Calculated properties

compound & space group & system & functional & result & lab value \\
\hline
CoPd$_5$ intermetallic & P$\bar{6}$2m & +1.5% (10$\bar{1}$0) biaxial strain & PET-OMat-S (machine-learned potential) & lowest zone-center optical phonon frequency (negative if imaginary) 84.17 cm-1 & - \\
Na$_4$H$_2$O$_2$BrCl & Pm & -1% uniaxial deformation along [010] & DFT-PBEsol & lowest zone-center optical phonon frequency (negative if imaginary) 63.71 cm-1 & - \\
Ga2Al2BAs5 & R3m & +1.5% biaxial strain in the (10-10) plane, other dimensions held & DFT (r2SCAN) & lowest zone-center optical phonon frequency (negative if imaginary) 48.43 cm-1 & - \\
Zr$_4$Ta$_4$AgAu$_3$ intermetallic & I4mm & - & DFT-PBEsol & lowest zone-center optical phonon frequency (negative if imaginary) 58.58 cm-1 & - \\
tungsten tin molybdenum sulfide WSnMo$_2$S$_8$ & P$\bar{6}$m2 & - & r2SCAN+D3(BJ) & lowest zone-center optical phonon frequency (negative if imaginary) 18.27 cm-1 & - \\
LaRu2Sb2 & I4/mmm & - & WC & lowest zone-center optical phonon frequency (negative if imaginary) 79.10 cm-1 & - \\
SnSi$_2$Ge$_3$ & Cm & +2% (001) biaxial strain & GFN1-xTB (tight binding) & lowest zone-center optical phonon frequency (negative if imaginary) 56.02 cm-1 & - \\
Sr$_2$Pd$_3$ intermetallic & Immm & - & MACE-MPA-0 (machine-learned potential) & lowest zone-center optical phonon frequency (negative if imaginary) 63.63 cm-1 & - \\
potassium lithium fluoride KLi$_2$F$_3$ & Immm & - & DFT (r2SCAN) & lowest zone-center optical phonon frequency (negative if imaginary) 134.8 cm-1; average high-frequency dielectric constant 1.985; isotropically averaged refractive index n(λ → ∞) 1.409 & - \\
NbS$_2$F$_2$ & P$\bar{1}$ & under 1 GPa & rVV10 & lowest zone-center optical phonon frequency (negative if imaginary) 118.8 cm-1 & - \\
WZnAl2 & I-4m2 & at 10 GPa & hybrid DFT (HSE06) & lowest zone-center optical phonon frequency (negative if imaginary) 155.1 cm-1 & - \\
Cd5SSe3Te & R3m & - & Stillinger-Weber (force field) & lowest zone-center optical phonon frequency (negative if imaginary) 38.09 cm-1 & - \\
yttrium nickel mercury germanide YNiHgGe$_2$ & I$\bar{4}$m2 & - & HISS & lowest zone-center optical phonon frequency (negative if imaginary) 40.46 cm-1 & - \\
CsBrF$_6$ & R$\bar{3}$m & +2.25% (11$\bar{2}$0) biaxial strain & DFT (LDA) & lowest zone-center optical phonon frequency (negative if imaginary) 33.64 cm-1 & - \\
lutetium gold oxide Lu$_3$AuO$_6$ & P$\bar{1}$ & - & hybrid DFT (HSE06) & lowest zone-center optical phonon frequency (negative if imaginary) 90.70 cm-1 & - \\
ScCoPdIn intermetallic & F$\bar{4}$3m & - & MACE-MPA-0 (machine-learned potential) & lowest zone-center optical phonon frequency (negative if imaginary) 131.3 cm-1 & - \\
Ga$_2$AlBN$_4$ & P$\bar{4}$2m & +0.75% (001) biaxial strain & DFT (r2SCAN) & lowest zone-center optical phonon frequency (negative if imaginary) 212.1 cm-1; mean phonon thermal conductivity κ$_{ph}$ at a temperature of 300 K 72.86 W/(m K); 300 K lattice thermal conductivity (LTC) transverse to the c axis 78.26 W/(m K); phonon thermal conductivity along the c-axis at 300 K 62.05 W/(m K); average lattice thermal conductivity of the isotopically pure crystal at 300 K 77.97 W/(m K) & - \\
Hf$_2$N$_2$Se & P6$_3$/mmc & - & PET-OMAD-S (machine-learned potential) & lowest zone-center optical phonon frequency (negative if imaginary) 52.82 cm-1; mean phonon thermal conductivity κ$_{ph}$ at a temperature of 300 K 18.52 W/(m K); 300 K lattice thermal conductivity (LTC) transverse to the c axis 23.45 W/(m K); phonon thermal conductivity along the c-axis at 300 K 8.662 W/(m K); average lattice thermal conductivity of the isotopically pure crystal at 300 K 20.58 W/(m K) & - \\
Si$_2$CGe & P$\bar{4}$m2 & -0.5% uniaxial deformation along [100] & DFT (r2SCAN) & lowest zone-center optical phonon frequency (negative if imaginary) 92.76 cm-1 & - \\
cesium gold sulfide CsAuS$_2$ & P4/mbm & - & DFT-PBEsol & lowest zone-center optical phonon frequency (negative if imaginary) 24.01 cm-1; average high-frequency dielectric constant 6.221; mean phonon thermal conductivity κ$_{ph}$ at a temperature of 300 K 3.549 W/(m K); 300 K lattice thermal conductivity (LTC) transverse to the c axis 0.916 W/(m K); phonon thermal conductivity along the c-axis at 300 K 8.815 W/(m K); average lattice thermal conductivity of the isotopically pure crystal at 300 K 3.576 W/(m K) & - \\
scandium aluminum nitride ScAlN$_2$ & I4$_1$/amd & - & DFT-PBEsol & lowest zone-center optical phonon frequency (negative if imaginary) 154.3 cm-1 & - \\
LaAu$_4$Pd intermetallic & F$\bar{4}$3m & - & HISS & lowest zone-center optical phonon frequency (negative if imaginary) 42.93 cm-1 & - \\
Cd$_5$ZnS$_5$Te & Cm & - & DFT (r2SCAN) & lowest zone-center optical phonon frequency (negative if imaginary) -54.90 cm-1 & - \\
moganite (SiO$_2$) & - & - & DFT (r2SCAN) & lowest zone-center optical phonon frequency (negative if imaginary) 63.10 cm-1; average high-frequency dielectric constant 2.375; isotropically averaged refractive index n(λ → ∞) 1.541 & SiO2 (amorphous): electronic permittivity = 2.15 (high-frequency dielectric constant), refractive index = 1.46 (glass) \\